{"compound": "YSc3O6", "space_group": "Ia-3", "method": "DD-r2SCANH with spin-orbit coupling", "Eg^dir − Eg (DD-r2SCANH) [eV]": 0.06}
{"compound": "CuGa3P2Te2", "space_group": "P-4m2", "method": "DD-r2SCANH with spin-orbit coupling", "Eg^dir − Eg (DD-r2SCANH) [eV]": 0.00}
{"compound": "FeAsTe", "space_group": "P21/c", "method": "DD-r2SCANH with spin-orbit coupling", "Eg^dir − Eg (DD-r2SCANH) [eV]": 0.00}
{"compound": "thortveitite-type Sc2Si2O7", "method": "DD-r2SCANH", "Eg^dir − Eg (DD-r2SCANH) [eV]": 0.20}
{"compound": "SrZn2O3", "space_group": "Cmc21", "method": "DD-r2SCANH with spin-orbit coupling", "Eg^dir − Eg (DD-r2SCANH) [eV]": 0.00}